* Si (elemental silicon), nickel interstitial defect next to a substitutional boron impurity, charge 0, spin 1/2, about Cs symmetry, nucleus: Si with 4 Si at 2.35 to 2.37 Å, 4.68 Å from the atom with the most spin: DD-PBE0 on HSE06 geometries (remark: another electronic state than HSE06's) ∫(ρ↑ − ρ↓) dV over the atom's Voronoi cell 0.013 electrons
* hydroxylated monoclinic ZrO2 (-111) facet with 4.5 μ-OH groups per nm², surface Zr atom (bonded to 6 O and H; 1.3 Å below the adsorbate-free surface's top heavy atom) beside intact adsorbed SiH2Cl2, θ = 0.75 nm⁻²: r2SCAN on r2SCAN+rVV10 geometries (remark: at best metastable, as a reacted form is lower; a bond of the surface opens) Q_Bader of Zr (ground state) 2.64 e, Bader charge on core-ionised Zr, counting the hole's positive charge 2.65 e
* HfO2 (hafnium dioxide), PKA on the O sublattice, monoclinic P2_1/c baddeleyite structure with a < b < c and β = 99°, CN = 3 (Hf), 192-atom cell, 0 K, knock-on direction [1 -0.98 0.34], 17° off aiming at a bonded neighbour, line of flight 0.6 Å from the Hf atom 2.0 Å in front, one MD trajectory after a 42.8 eV recoil: r2SCAN molecular dynamics (remark: the pseudopotentials are a few % off in the closest collision) primary knock-on atom (PKA) kinetic energy E_k at a simulation time of 311.56 fs 0.01 eV, primary knock-on atom (PKA) kinetic energy E_k at a simulation time of 469.05 fs 0.01 eV, primary knock-on atom (PKA) kinetic energy E_k at a simulation time of 701.54 fs 0.01 eV
* hydrolysis of the Ge–Si bond in the SiGe cluster model Ge(SiH3)(OH)2-SiH3 by H2O in aqueous solution, without additional explicit water molecules, etchant 1 mol L⁻¹, direct path (no adduct): r2SCAN-D4/SMD//B3LYP-D4 (remark: this method missed its lab check; the change with temperature is unreliable; ωB97M-V's barriers for Ge and SiGe are far above those from measured etch rates) log10 of the Eyring rate constant per bond (s⁻¹) in pure water at 80 °C -13.6, log10 of the Eyring rate constant per bond (s⁻¹) in pure water at 160 °C -9.5
* Ia-3 phase of In2O3 in which lead substitutes for 6.25% of the indium atoms (1.9×10²¹ dopants per cm³), neutral dopant in a periodic supercell, site coordinated by 6 O, undoped r2SCAN lattice parameters, site symmetry 2, without SOC: HSE06 on r2SCAN geometries (remark: not checked against measurements) theoretical undoped band-gap energy E_g0 2.587 eV
* monoclinic gallia, substitutional sulfur impurity at the oxygen site next to a substitutional beryllium impurity at the gallium site, charge 0, spin 1/2, on the Ga site with 4 O at a mean 1.84 Å and the O site with 3 Ga at a mean 1.91 Å, about Cs symmetry, nucleus: O with 3 Ga at 1.84 to 1.95 Å, 2.89 Å from the atom with the most spin, mean of 2 alike: PBEsol on HSE06 geometries (remark: this charge is never the stable one) isotropic ¹⁷O hyperfine constant A_iso -11.4 MHz, uniaxial hyperfine constant b of the oxygen-17 nucleus (A∥ = a + 2b) -8.47 MHz, ¹⁷O quadrupole coupling constant 4.95 MHz, ∫(ρ↑ − ρ↓) dV over the atom's Voronoi cell 0.054 electrons
* gaseous SiOBr2, name: dibromooxosilicon: binary-encounter-Bethe (BEB) theory on G0W0 levels//ωB97X-D3(BJ) (remark: not checked against measurements) k_iz (Maxwellian, T_e = 2 eV) 2.1e-16 m³/s, k_iz (Maxwellian, T_e = 3 eV) 2.1e-15 m³/s, k_iz (Maxwellian, T_e = 5 eV) 1.6e-14 m³/s, k_iz (Maxwellian, T_e = 10 eV) 8.5e-14 m³/s
* gaseous Ru(CO)2(NH3), name: amminedicarbonylruthenium: G0W0@ωB97X-D3(BJ)//ωB97X-D3(BJ) (remark: not checked against measurements) binding energy of occupied level 7, counted from the highest, with levels of like energy grouped 14.5 eV, binding energy of occupied level 8, counted from the highest, with levels of like energy grouped 14.9 eV, binding energy of occupied level 9, counted from the highest, with levels of like energy grouped 17.6 eV, binding energy of occupied level 10, counted from the highest, with levels of like energy grouped 18.2 eV, binding energy of occupied level 11, counted from the highest, with levels of like energy grouped 18.4 eV, binding energy of occupied level 12, counted from the highest, with levels of like energy grouped 29.6 eV
* hydroxylated α-cristobalite SiO2(101) with 4.9 single silanols per nm², reaction O-Co(C5H5)* + NH3 → O-Co(NH2)* + CpH (co-reactant's ligand exchange; following O-H* + CoCp2 → O-Co(C5H5)* + CpH; the grafted Co is bonded to one O and one OH of the surface), lateral cell area of 1.63 nm²: r2SCAN+rVV10 (remark: not checked against measurements; the reference surface isn't in its lowest form) desorption energy of the gaseous product 1.24 eV
* (111) face of bare silver, ordered monolayer of the phosphonic acid C2H7O3P (R-PO(OH)2 → RPO3H* + ½ H2, R = ethyl), molecules packed at 3.97 per nm², 2 to a cell: optB88-vdW on rev-vdW-DF2 geometries (remark: not checked against measurements) SAM formation energy per molecule vs the unfunctionalized surface and gas-phase precursor (negative if exothermic) -1.44 eV
* (111) surface of germanium with every outermost atom terminated by a single hydrogen atom, etch step (*Ge)GeHF2 → *GeF + GeHF(g) (GeHF leaving), 1.25 nm² slab model: HSE06-D3(BJ)//r2SCAN+rVV10 with a ωB97M-V cluster correction (remark: r2SCAN+rVV10 missed its lab check on barriers; the products lie above the transition state; the saddle covers only part of the step) ΔE‡ 1.44 eV, overall barrier height (greatest energy of any state above any preceding one, desorption steps included) 1.83 eV
* (100) surface of Si0.5Ge0.5 with each dimer capped by OH at silicon and H at germanium, the groups alternating sides along the row, Cl atom (bonded to H and 3 F) of intact adsorbed ClF3, θ = 0.82 nm⁻²: r2SCAN+rVV10 (remark: one random arrangement of the alloy; at best metastable, as a reacted form is lower) r(Cl-H) 1.61 Å, minimum Cl–F bond length 1.79 Å, d_max(Cl–F) 1.81 Å, vertical offset Δz from the highest non-H atom of the pre-adsorption surface 1.4 Å
* InAl3P4 (P-43m), interstitial Fe, an ordered alloy: HSE06 (remark: a lower state may be missing; this method missed its lab check on levels) PL FWHM (300 K, electron capture, initial charge +2) 0.22 eV
* β-Si3N4(0001) with 6.0 NH2 and 6.0 NH per nm², band of the scissor of NH2 bonded to Si (the higher in wavenumber of 2 such; one mode per cell) at the reacting site after the step Ru(chd)(CO)3 → Ru(chd)(CO)2* + CO (chd = 1,3-cyclohexadiene), 1.5 nm² cell: GGA-PBEsol (remark: such values missed their lab check in r2SCAN+rVV10; the product may have lower forms) ν̃_harm 1503 cm^-1
* Si-site Mn at the coincidence heterointerface of CoSi2(111) (Si termination) with Ru(0001), area per solute 0.86 nm², surface cell ratio 7:13, relative rotation 5.2°, residual Ru strain 2% / 2%: r²SCAN (remark: not checked against measurements; an idealized interface, with no sites tried inside the Ru; the conductor would break within itself first) ΔE_seg (substitutional in bulk CoSi2 → Ru fracture surface, negative means binding) 1.25 eV
* Ta (tantalum metal) (P42/mnm), substitutional palladium impurity, energetically preferred site among the inequivalent ones: PBEsol on r2SCAN geometries (remark: not checked against measurements) dissolution energy of Pd, referenced to bulk Pd -0.94 eV
* hydroxylated wurtzite ZnO(0001), with 5.6 bridging OH per nm², surface Zn atom (bonded to 4 O; 1.2 Å below the adsorbate-free surface's top heavy atom; one of 3 alike) beside reacted SiHCl3 (split into Cl2HSi (on O) and Cl (on Zn)), coverage 0.92 per nm²: r2SCAN ΔSCF on r2SCAN+rVV10 geometries (remark: its lab check passed, but had no case like this; the slab has an unscreened polarization field; the slab's own field lowers the top's lines by roughly 0.2 eV against the substrate's; other products may be lower) Zn 2p3/2 relative binding energy (substrate line set to zero) 0.55 eV, initial-state component of the Zn 2p3/2 binding energy shift with respect to the substrate line 0.33 eV
* Si28B6P4O75 glass (a borophosphosilicate with Si, B and P in the atomic proportions 14:3:2), reaction Si-O + HBr → Si-Br + H-O of one molecule with one Si-O bond, one bond selected for low E_TS, r = 1.62 Å, CN(attacked Si) = 4 O, CN(leaving O) = 2 Si, θ(Si–O–Si) = 137°: rev-vdW-DF2 on r2SCAN+rVV10 geometries (remark: the same calculation in r2SCAN+rVV10 missed its lab check on reaction energies; the glass is a bond-switching model) overall reaction energy from the free gas molecule and guest-free glass to the product (negative if downhill) 0.74 eV
* zircon-type hafnium orthosilicate, oxygen vacancy next to a substitutional titanium impurity at the hafnium site, charge +1, spin 1/2, about Cs symmetry, nucleus: O with 1 Si at 1.65 Å, 1 Hf at 2.19 Å and 1 Ti at 2.19 Å, 2.19 Å from the atom with the most spin: DD-PBE0 on HSE06 geometries (remark: the sign means little, as η is near 1) ¹⁷O quadrupole coupling constant 3.71 MHz
* rock-salt-structured ZnO with Zn-site Be substitution (1 in 16 f.u.), R3m structure at its equilibrium lattice parameters: GGA-PBEsol (remark: not checked against measurements) wavenumber of the lowest-lying optic mode at the Brillouin-zone centre (32-atom cell, no LO–TO splitting) 78 cm^-1, highest Γ-point optical phonon frequency (32-atom cell, without LO-TO splitting) 742 cm^-1
* Ti2AlN (P63/mmc), interstitial Pt: optB86b-vdW on r2SCAN geometries (remark: not checked against measurements) dissolution energy of Pt, referenced to bulk Pt 0.28 eV
* Pca2_1 Hf0.5Zr0.5O2 (010) slab in vacuum (6 cation layers), c is the polar axis, cation planes alternate between Hf and Zr, 1×2 surface unit cell, nothing adsorbed: r2SCAN on r2SCAN+rVV10 geometries (remark: not checked against measurements; it may have no barrier to the lower form; only metastable) absolute vacuum-level difference between the two surfaces 0.80 eV
* bare CoSi2(111), ending in a Si-Co-Si trilayer, Cl atom (bonded to Mo) of intact adsorbed MoOCl4, coverage 0.91 per nm²: PBEsol ΔSCF on r2SCAN+rVV10 geometries (remark: not checked against measurements; partly dissociated, with a bond stretched by over 18%; at best metastable, as a reacted form is lower; a charge-transfer final state, so the main line may lie higher) Cl 2p3/2 binding energy shift relative to Cl bonded to Mo in gas-phase MoOCl4 (work function of the adsorbate-free surface added) -2.88 eV
* reaction Ir(C2H4)2(acac)* → Ir(C2H4)(acac)* + C2H4* on Ir(111) precovered with 5.0 C2H5 per nm², 1.61 nm² cell, acac: acetylacetonate: optB88-vdW//rev-vdW-DF2 (remark: the same calculation in rev-vdW-DF2 missed its lab check on clean surfaces' barriers; DFT didn't follow the whole path; it binds differently on the clean surface; the clean surface's value is doubtful) ΔΔE_TS (covered − clean, each vs. gas phase) 3.02 eV
* GaAs (gallium(III) arsenide), gallium vacancy next to a substitutional sulfur impurity at the arsenic site, ground-state structure at each charge state q: HSE06 (remark: the spin is unsure) lowest principal value of the force dipole tensor at defect charge q = 0 (positive when it dilates the crystal) -9.5 eV, middle principal value of the elastic dipole tensor P_ij at q = 0 (positive = expands the crystal) -9.5 eV, P_1 in the 0 charge state (elastic dipole principal values ordered P_1 ≥ P_2 ≥ P_3, positive for dilatation of the crystal) 0.1 eV
* H-phase WTe2 monolayer supported on a polar α-In2Se3-like Ga2S3 monolayer, 1×1 on 1×1 cells, the polar layer strained to fit, the polar layer's dipole towards H-WTe2, which lies on its fourfold side: HSE06 on r2SCAN+rVV10 geometries (remark: not checked against measurements) valence band offset (H-WTe2's edge minus the polar layer's) 0.718 eV, valence band edge of H-WTe2 relative to the vacuum below the polar layer -6.688 eV, conduction band offset (H-WTe2's edge minus the polar layer's) -0.446 eV, conduction band edge of H-WTe2 relative to the vacuum below the polar layer -5.209 eV
* unfunctionalized MgO(100), ordered monolayer of the alcohol C4H10O (R-OH → RO* + H*, R = butyl, H* on a surface anion): BEEF-vdW on rev-vdW-DF2 geometries (remark: this kind of calculation missed its lab check; at one density or more, protons moved, so the layer isn't quite the equation's product) packing density with the lowest energy per molecule among 3.25, 3.79 and 4.55 4.55 molecules/nm²
* Ta4N5 (I4/m), Nb impurity, rich limits from the elemental reference phases or the onset of spontaneous vacancy formation, neglecting secondary compound phases: optB86b-vdW on r2SCAN geometries (remark: not checked against measurements) activation energy for interstitial diffusion at equilibrium under Ta-rich conditions, referenced to the most stable site 5.55 eV, activation energy for interstitial diffusion at equilibrium under N-rich conditions, referenced to the most stable site 8.10 eV
* gaseous IrBr(CO)2, name: bromodicarbonyliridium: G0W0@ωB97X-D3(BJ)//ωB97X-D3(BJ) (remark: not checked against measurements) binding energy of occupied level 13, counted from the highest, with levels of like energy grouped 24.0 eV, binding energy of occupied level 14, counted from the highest, with levels of like energy grouped 35.4 eV
* a-InGaZnO (In:Ga:Zn = 2:1:3), Zn atom (bonded to 4 O; 3.99 Å from the defect) at an O vacancy holding one H (charge -1; as H on metal; the missing O was bonded to 1 In and 2 Zn; nearest metals Zn at 1.2 Å, In at 1.8 Å, Zn at 2.0 Å, Zn at 3.2 Å and Zn at 3.3 Å): LAK on r2SCAN geometries (remark: such values missed their lab check; a learned potential made the glass; it may ionize in a larger cell; metals trap two of the electrons, and in HSE06 such forms are almost never as stable as charge +1) ⁶⁷Zn quadrupole coupling constant (C_Q) 31.5 MHz
* reaction Ru(cymene)(chd)* → Ru(cymene)* + chd* on Ru(10-15) precovered with 5.9 CO per nm², 1.69 nm² cell, chd: 1,3-cyclohexadiene, cymene: p-cymene: RPBE//rev-vdW-DF2 (remark: any barrier to entering the layer is left out) TS energy vs. gas-phase reactant 1.67 eV
* the reaction cyclo[CH(SiH2)CHCHCHCH]* → cyclo[CH(SiH)CHCHCHCH]* + H* on Si-terminated HfSi(210) (axes b < c < a): harmonic transition-state theory on RPBE//rev-vdW-DF2 base-10 logarithm of the forward reaction rate constant in s⁻¹ at 200 °C 13.0, base-10 logarithm of the forward reaction rate constant in s⁻¹ at 300 °C 13.1, base-10 logarithm of the forward reaction rate constant in s⁻¹ at 400 °C 13.1, log10 k_b (s⁻¹ per site, unit coverages) at 300 °C 9.7